First-principles data

formula & symmetry & method & spin moment of Ir [μB] \\
\hline
B2 LuIr & - & PBEsol & 0.00 \\
B2 YIr & Pm-3m & PBE+D3 & 0.00 \\